Crystal	Space group	Case	Method	Remark	Highest zone-center phonon frequency [cm-1]
GeSeSn3Te3	Amm2	-	r2SCAN meta-GGA	without LO-TO splitting	165
CGaLu3	Pm-3m	-	PET-OMat-S (machine-learned potential)	without LO-TO splitting	384
Al2Mo3TaTi4	P4mm	-	GGA-PBEsol	without LO-TO splitting	319
strontium tin oxide	Cmcm	-	GGA-PBEsol	without LO-TO splitting	654
NbTa2W2	I4mm	-	GGA-PBEsol	without LO-TO splitting	228
ordered InP0.2Sb0.8	R3m	-	MACE-MPA-0 (machine-learned potential)	without LO-TO splitting	277
In2BiSbS6	Pmn21	+1.5% biaxial strain in the (100) plane	r2SCAN meta-GGA	without LO-TO splitting	325
AgCl5K4	R-3m	-	r2SCAN meta-GGA	without LO-TO splitting	213
AsBe2N3	Cmc2_1	at 10 GPa	r2SCAN meta-GGA	without LO-TO splitting	885
AgCa2CuLa2P4	Cm	-	r2SCAN meta-GGA	without LO-TO splitting	293
GaB2N2P	I-4m2	-	PBEsol+D3	without LO-TO splitting	933
CuHf4Ni	P4/mmm	-	SevenNet-0 (machine-learned potential)	without LO-TO splitting	155
B5InP3Sb3	P3m1	-	HSE06 hybrid DFT	without LO-TO splitting	807
LaLiPtSn	F-43m	-	PET-OMAD-S (machine-learned potential)	without LO-TO splitting	271
InO4W	Cmmm	+3% isotropic strain within the (001) plane	HSE06 hybrid DFT	without LO-TO splitting	775
Ni3Rh	I4/mmm	-	HSE06 hybrid DFT	doubtful: the cell isn't fully relaxed; without LO-TO splitting	261